First-principles data

When Fe2 Mo1 O12 W2 (#14) is calculated with r2SCAN+U, the theoretical specific capacity for lithium insertion is 35 mAh/g.

We ran r2SCAN+U on O13 Si4 V2 (#5) and found that its theoretical specific capacity for lithium insertion is 123 mAh/g.

We ran r2SCAN+U on Fe2W3O12 (Pbcn) (element: Li) and found that its theoretical specific capacity for lithium insertion is 62 mAh/g.

We ran r2SCAN+U on FeVO4 (Cmcm) and found that its theoretical specific capacity for lithium insertion is 151 mAh/g.

We ran r2SCAN+U on Be1 O6 V2 (#5) and found that its theoretical specific capacity for lithium insertion is 125 mAh/g.

When Ni1 O8 P2 Ti1 (#58) is calculated with r2SCAN+U, the theoretical specific capacity for lithium insertion is 88 mAh/g.

We ran r²SCAN on Mg3MoO6 (R3) and found that its theoretical specific capacity for lithium insertion is 99 mAh/g.